First-principles data

[r2SCAN] Sc6PS4 (Cmcm): average volume per atom = 18.2 Å3/atom